First-principles data

Compound & System & Theory & Remark & Result \\
\hline
SiO$_2$/Si$_{0.5}$Ge$_{0.5}$(001) stack (unstrained substrate) & Ge atom (bonded to 2 Si at 2.39 to 2.46 Å and 1 Ge at 2.53 Å; 0.0 Å from the defect's centre; 0.3 Å into the Si0.5Ge0.5 from the interface) at a Ge dangling bond (backed by two Si and one Ge) (charge -1; 0.3 Å into the Si0.5Ge0.5 from the interface) in a stack & PBEsol ΔSCF on HSE06 geometries & atoms' shifts narrowly missed their lab check; one small model of the interface; the alloy is an ordered stand-in & Ge 2p XPS peak shift towards higher binding energy from the mean peak position inside defect-free Si$_{0.5}$Ge$_{0.5}$ -1.10 eV; initial-state (IS) core-level shift ΔE$_{IS}$ of Ge 2p, with the mean binding energy inside the defect-free Si$_{0.5}$Ge$_{0.5}$ taken as zero -1.28 eV; total Ge 2p BE shift minus its initial-state part (ref. mean line inside defect-free Si$_{0.5}$Ge$_{0.5}$) 0.18 eV \\
amorphous In-Ga-Zn-O (In:Ga:Zn = 1:3:6) & O atom (bonded to 1 Ga and 2 Zn; 3.50 Å from the defect) at interstitial H (charge -1; as a hydroxyl; nearest metals Zn at 2.4 Å, Zn at 2.5 Å, Ga at 2.8 Å, Ga at 2.9 Å and Zn at 2.9 Å) & LAK on r2SCAN geometries & such values missed their lab check; a learned potential made the glass; it may ionize in a larger cell; metals trap two of the electrons, and in HSE06 such forms are almost never as stable as charge +1 & NQCC C_Q for ¹⁷O 4.67 MHz \\